{"compound": "amorphous-phase InGaZnO4", "system": "Zn atom (bonded to 4 O; 3.62 Å from the defect) at interstitial H (charge -1; as H on metal; nearest metals In at 1.8 Å, In at 1.9 Å, Ga at 3.1 Å, Ga at 3.2 Å and Zn at 3.4 Å)", "method": "HSE06 on r2SCAN geometries", "remark": "such values missed their lab check; a learned potential made the glass; usually not the lowest form at this charge; includes a lasting rearrangement of the glass", "QCC C_Q for Zn-67 [MHz]": 20.7}